DFT results

[DFT-LDA] InMgPdSn (P3m1): average DOS within approximately ±0.2 eV of the Fermi level = 0.364 states/eV per atom, average Fermi velocity = 8.153 10⁵ m/s
[r2SCAN+SOC] HfNSTi (P6₃mc): average DOS within approximately ±0.2 eV of the Fermi level = 0.426 states/eV per atom
[r2SCAN+rVV10] GaSeZr (P4/nmm): average DOS within approximately ±0.2 eV of the Fermi level = 0.470 states/eV per atom
[r2SCAN meta-GGA] NbSSb (Immm): average DOS within approximately ±0.2 eV of the Fermi level = 0.746 states/eV per atom
[WC] BaPdSi₂Sn (I4mm), shear strain of +4.5% between the [001] and [110] directions: average DOS within approximately ±0.2 eV of the Fermi level = 0.365 states/eV per atom
[HISS] As₂BiLa₃ (P3̄m1), using the Y₃As₂Bi cell parameters: average DOS within approximately ±0.2 eV of the Fermi level = 0.124 states/eV per atom
[revTPSS] Al₃Cu₃Pt₂ (P6̄2m), using the Ni₂Cu₃Al₃ cell parameters: average DOS within approximately ±0.2 eV of the Fermi level = 0.248 states/eV per atom
[DFT (PBEsol)] gamma-TiAl (P4/mmm), -3% uniaxial strain along [001], other dimensions held: average DOS within approximately ±0.2 eV of the Fermi level = 0.881 states/eV per atom, average Fermi velocity = 3.739 10⁵ m/s, E_strain = 7.655 meV/atom, uniaxial stress σ (positive in tension) = -5.221 GPa
[HSE06+D3(BJ)] Hf3Te2 (I4/mmm), +0.75% biaxial strain in the (001) plane: average DOS within approximately ±0.2 eV of the Fermi level = 0.336 states/eV per atom, E_strain = 2.103 meV/atom, average in-plane normal stress (+ tensile, − compressive) = 1.956 GPa
[OFR2] CNTaV₃ (Cm) (remark: doubtful: the cells may differ in a second way, such as a distortion that only some of them made, so their differences needn't come from the stated change): average DOS within approximately ±0.2 eV of the Fermi level = 0.566 states/eV per atom
[OFR2] CuPt₂Zn (P4/mmm): average DOS within approximately ±0.2 eV of the Fermi level = 0.463 states/eV per atom, average Fermi velocity = 5.748 10⁵ m/s
[HISS+SOC] AgAl7 (C2/m), on the lattice of CuAl7: average DOS within approximately ±0.2 eV of the Fermi level = 0.284 states/eV per atom